DFT results

compound, space group, system, method, remark, result
Y₃Co₂Ni intermetallic, P4/mmm, -, PET-OMat-S (machine-learned potential), -, elastic constant C44 32.55 GPa; Poisson's ratio (Hill average) 0.308; longitudinal speed of sound in a polycrystal 4.574 km/s; transverse speed of sound in a polycrystal 2.408 km/s; elastic Debye temperature 300.7 K
Ca₅MgZn₂ intermetallic, Fmmm, "neutral Zn-on-Mg antisite defect (Zn_Mg), 32-atom cell, from the pure elements", SG4, doubtful: it includes the strain energy of another functional's geometry, formation energy -0.08 eV
Cs₂KInCl₆ (cesium potassium indium chloride), Fm-3m, "(110)-oriented surface, 11.5 Å film", HSE06, -, calculated band gap 4.84 eV
Mg₃CdTa₂Pd₁₈ intermetallic, I4mm, -, r2SCAN+D3(BJ)-ATM, doubtful: it includes the strain energy of another functional's geometry, formation energy -0.49 eV/atom
CdHg2Se3, Cc, "(010) surface, 19.5 Å film", HISS, -, calculated band gap 1.19 eV
Sr₃GaO (strontium gallium oxide), Pm-3m, -, OFR2, -, volume 26.3 Å³/atom
Y8Si5As, I-4, "neutral Si vacancy (site 1 of 2), 28-atom cell", PBEsol, -, density of states within about 0.4 eV of the Fermi level 0.722 states/eV per atom
BaLaAgS3, Cmcm, "Bi substituting for S (5-fold site), 1 in 18", optB88-vdW, -, net spin moment of the cell 0.998 μB; largest spin moment on one atom 0.464 μB